{"compound": "Hf-Zr-Co compound HfZr2Co", "space_group": "No. 63", "method": "DFT (r2SCAN)", "ΔEf [eV/atom]": -0.14}
{"compound": "GdCo2B2C", "space_group": "I4/mmm", "method": "DFT (r2SCAN)", "ε′(633 nm)": 0.87, "imaginary permittivity ε″ at 633 nm": 26}
{"compound": "Y-Mg-Ir-Ga compound Y2MgIr3Ga4", "space_group": "No. 115", "method": "DFT (r2SCAN)", "occupation n_4d per Y atom": 1.9, "barycentre of the filled part of the Y 4d band referenced to the Fermi energy [eV]": -2.78, "occupation n_5d per Ir atom": 8.2, "barycentre of the filled part of the Ir 5d band referenced to the Fermi energy [eV]": -2.71, "occupation n_4s per Ga atom": 1.2, "barycentre of the filled part of the Ga 4s band referenced to the Fermi energy [eV]": -7.16}
{"compound": "Ti-Be compound Ti6Be23", "space_group": "No. 225", "method": "DFT (r2SCAN)", "DOS at the Fermi level [per eV per atom]": 0.29}
{"compound": "SrCoNiGe2 (strontium cobalt nickel germanide)", "space_group": "No. 119", "method": "DFT (r2SCAN)", "occupation n_4p per Ge atom": 3.3, "barycentre of the filled part of the Ge 4p band referenced to the Fermi energy [eV]": -3.05}
{"compound": "Rb2NpF7", "space_group": "C2/c", "method": "r²SCAN+U", "E_VBM − E_VBM(opposite spin) [eV]": 0.90, "CBM offset between the two spin channels [eV]": 1.06}
{"compound": "CsBaVS4 (cesium barium vanadium sulfide)", "space_group": "No. 62", "method": "r²SCAN+rVV10", "C11 [GPa]": 37.0, "C12 [GPa]": 11.7, "C13 [GPa]": 25.3, "C22 [GPa]": 52.7, "C23 [GPa]": 16.0, "C33 [GPa]": 47.7}
{"compound": "Ga2CuAsS2", "space_group": "No. 119", "method": "DFT (r2SCAN)", "in-plane (ab) electron effective mass [m_e]": 0.12, "electron effective mass along the c axis [m_e]": 0.16}
{"compound": "C32H36Al2Cl2CrN2S2", "space_group": "P-1", "method": "r²SCAN+rVV10", "energy above the convex hull [meV/atom]": 220, "cohesive energy Ec [eV/atom]": 4.79, "volumetric mass density [g/cm^3]": 1.45}
{"compound": "SrSnS2", "space_group": "P4/mmm", "method": "r²SCAN+rVV10", "energy above the convex hull [meV/atom]": 51, "cohesive energy Ec [eV/atom]": 4.35, "volumetric mass density [g/cm^3]": 4.36, "formation energy with SOC [eV/atom]": -1.455}
{"compound": "Rb2SeI4", "space_group": "No. 139", "method": "r²SCAN+SOC", "valence-band spin splitting [meV]": 0.00, "spin-splitting parameter α of the valence band [eV Å]": 0.00, "spin splitting ΔCB [meV]": 0.00, "SOC-induced spin-splitting parameter α (conduction band) [eV Å]": 0.00}
{"compound": "ordered W0.75Mo0.25Te2", "space_group": "No. 187", "method": "r²SCAN+rVV10", "calculated volume deformation potential of the minimum direct band gap [eV]": -0.88, "bulk modulus (K) [GPa]": 33.9}
{"compound": "NaClO2", "space_group": "No. 15", "method": "DFT (r2SCAN)", "volume [Å^3/atom]": 14.7}
{"compound": "NaAgMnTe2 (sodium silver manganese telluride)", "space_group": "No. 156", "method": "r²SCAN+rVV10", "volume [Å^3/atom]": 26.9}
{"compound": "Nd2As4O9", "space_group": "P-1", "method": "DFT (r2SCAN)", "conduction-band density-of-states effective mass [m_e]": 2.4, "effective density of states in the conduction band at 300 K [cm⁻³]": 9.2e+19, "energy separation between the two lowest conduction bands [eV]": 0.19, "effective mass of holes [m_e]": 2.2, "effective hole mass for density of states calculations [m_e]": 4.2, "effective density of states in the valence band at 300 K [cm⁻³]": 2.1e+20}
{"compound": "BaC2O2N2", "space_group": "No. 167", "method": "r²SCAN shifted to the HSE06 gap", "direct absorption onset at α = 1 μm⁻¹ [eV]": 6.04, "calculated onset–gap separation (E_onset − E_gap) [eV]": 0.04, "direct absorption onset at α = 10 μm⁻¹ [eV]": 6.09, "direct-transition absorption coefficient α(589 nm) [per μm]": 0.00, "ideal PCE at 0.5 μm absorber thickness (direct transitions only) [%]": 0.0}
{"compound": "Sr2HfTaO6 (strontium hafnium tantalum oxide)", "space_group": "No. 225", "method": "DFT (r2SCAN)", "occupation n_5d per Hf atom": 2.0, "barycentre of the filled part of the Hf 5d band referenced to the Fermi energy [eV]": -6.84, "occupation n_5d per Ta atom": 2.7, "barycentre of the filled part of the Ta 5d band referenced to the Fermi energy [eV]": -6.79, "occupation n_2p per O atom": 5.1, "barycentre of the filled part of the O 2p band referenced to the Fermi energy [eV]": -6.65}
{"compound": "Bi6O8S", "space_group": "No. 148", "method": "DFT (r2SCAN)", "occupation n_3p per S atom": 4.8, "S 3p-band center vs. VBM (occupied states) [eV]": -1.08}
{"compound": "C9H21AuBr5P", "space_group": "No. 9", "method": "r²SCAN+rVV10", "energy spacing of the two uppermost valence bands [eV]": 0.00}
{"compound": "Rb3Bi2NpSe6", "space_group": "C2/m", "method": "r²SCAN+rVV10", "conduction-band density-of-states effective mass [m_e]": 1.0, "effective density of states in the conduction band at 300 K [cm⁻³]": 2.5e+19, "gap to the next-higher conduction band in the same spin channel [eV]": 0.39, "effective hole mass for density of states calculations [m_e]": 16, "effective density of states in the valence band at 300 K [cm⁻³]": 1.6e+21, "splitting between the top valence band and the next same-spin band [eV]": 0.11}
{"compound": "Y2IrAgC (yttrium iridium silver carbide)", "space_group": "No. 123", "method": "DFT (r2SCAN)", "total DOS at the Fermi energy calculated with SOC [per eV per atom]": 0.30}
{"compound": "Ba2Zn2ClF7", "space_group": "P21/m", "method": "DFT (r2SCAN)", "energy spacing of the two uppermost valence bands [eV]": 0.00}
{"compound": "Ba2MgAg2", "space_group": "C2/m", "method": "DFT (r2SCAN)", "⟨q_Bader⟩(Ba) [e]": 1.07, "⟨q_Bader⟩(Mg) [e]": 0.95, "⟨q_Bader⟩(Ag) [e]": -1.55}
{"compound": "C14H14CdN6O3S2", "space_group": "No. 15", "method": "r²SCAN+rVV10", "C11 [GPa]": 39.5, "C12 [GPa]": 20.2, "C13 [GPa]": 19.4, "C22 [GPa]": 32.9, "C23 [GPa]": 13.5, "C33 [GPa]": 21.1}